Simulation summary

At the LAK on r2SCAN geometries level, an O atom (bonded to 2 In, 1 Ga and 1 Zn; 3.43 Å from the defect) at an O vacancy (charge +2; the missing O was bonded to 3 In and 1 Ga; nearest metals In at 2.0 Å, In at 2.2 Å, Ga at 2.8 Å, In at 2.8 Å and In at 3.5 Å) in amorphous InGaZnO4 (cooled at 270 K/ps) (remark: such values missed their lab check; a learned potential made the glass; the structure isn't a minimum in HSE06; includes a lasting rearrangement of the glass) shows a ¹⁷O quadrupolar coupling constant C_Q of 3.79 MHz.